Calculations on Rb4HClBr2 in P2/m, no. 10 with optB88-vdW yield a Debye temperature from elastic constants of 160.4 K.
Calculations on ordered Rb0.4Li0.6I in C2/m, no. 12 with PET-MAD-S 1.6 (machine-learned potential) yield a Debye temperature from elastic constants of 134.5 K.
Calculations on Mg2AuN in R-3m, no. 166 with PBEsol yield a Debye temperature from elastic constants of 303.9 K.
With PET-MAD-S 1.6+D3(BJ) (machine-learned potential), we obtain for B2NP in Pmc21 a Debye temperature from elastic constants of 1274 K.
With PBEsol, we obtain for Co4As4SeS3 in R3, no. 146 a Debye temperature from elastic constants of 553.9 K.
Calculations on RaAu2I6 in I4/mmm, no. 139 with PBEsol yield a Debye temperature from elastic constants of 115.1 K.
Calculations on YSc2N in R-3m, no. 166 with PBEsol yield a Debye temperature from elastic constants of 368.6 K.
With r2SCAN, we obtain for ZrTiN2 in Pmmn a Debye temperature from elastic constants of 764.2 K.
With PET-MAD-S 1.6 (machine-learned potential), we obtain for CsRbAl2S4 in C2, no. 5 a Debye temperature from elastic constants of 193.3 K.
Calculations on GaAl2As2Sb in Imm2, no. 44 with PET-OMAD-S (machine-learned potential) yield a Debye temperature from elastic constants of 317.0 K.
Calculations on TiNb2Sb in Ama2, no. 40 with PBEsol yield a Debye temperature from elastic constants of 315.3 K.
With PBEsol, we obtain for CdSn2O5 in Cmcm, no. 63 a Debye temperature from elastic constants of 358.4 K.
Calculations on Gd2La2ON3 in Pm, no. 6 with SevenNet-l3i5 (machine-learned potential) yield a Debye temperature from elastic constants of 363.7 K.
Calculations on Ti2WAl3 in Cmmm, no. 65 with HSE06 yield a Debye temperature from elastic constants of 431.9 K.
Calculations on SrGeSb2O8 in C2/m, no. 12 with CAM-B3LYP yield a Debye temperature from elastic constants of 364.8 K.
Calculations on BaSrIn2O6 in Fm-3m, no. 225 with MACE-MPA-0 (machine-learned potential) yield a Debye temperature from elastic constants of 351.1 K.
Calculations on ordered Mg0.75Zn0.25Se in R-3m, no. 166 with PBEsol yield a Debye temperature from elastic constants of 357.1 K.
With PBEsol, we obtain for MgTiPtCu in F-43m, no. 216 a Debye temperature from elastic constants of 320.7 K.
With BLYP, we obtain for KLiTa2O6 in Fm-3m, no. 225 a Debye temperature from elastic constants of 582.1 K.
Calculations on GaB3PAs3 in Cm, no. 8 with PET-OMat-S (machine-learned potential) yield a Debye temperature from elastic constants of 550.9 K.
Calculations on InGa3Al2P6 in Pmm2, no. 25 with PET-OMAD-S+D3(BJ) (machine-learned potential) yield a Debye temperature from elastic constants of 393.5 K.
Calculations on SrSb2Sc2O7 in R32, no. 155 with PBEsol yield a Debye temperature from elastic constants of 231.4 K.
Calculations on YCuZnAl in R3m, no. 160 with PBEsol yield a Debye temperature from elastic constants of 323.4 K.
Calculations on Ga5AlAs2Sb4 in P3m1, no. 156 with HSE06 yield a Debye temperature from elastic constants of 292.9 K.
Calculations on Y2SiTe in P4/mmm, no. 123 with HSEsol yield a Debye temperature from elastic constants of 307.9 K.
With PBEsol, we obtain for RbNa2YCl6 in R3, no. 146 a Debye temperature from elastic constants of 176.2 K.
With PBEsol, we obtain for ordered Li3Sb0.5As0.5 in P4/nmm, no. 129 (superlattice with a 2 + 2 repeat) a Debye temperature from elastic constants of 403.1 K.
Calculations on BaPb2SnTe4 in P2/m, no. 10 with PBEsol yield a Debye temperature from elastic constants of 177.1 K.
With r2SCAN, we obtain for Mg4S2SeTe in Cm, no. 8 a Debye temperature from elastic constants of 274.1 K.
With PBEsol, we obtain for CdMnS2 in Pmm2, no. 25 (remark: not the ground state) a Debye temperature from elastic constants of 232.7 K.
With PBEsol, we obtain for VCuGa2 in P4/mmm, no. 123 a Debye temperature from elastic constants of 448.1 K.
With PBEsol, we obtain for NaBaSb in P4/nmm, no. 129 a Debye temperature from elastic constants of 196.9 K.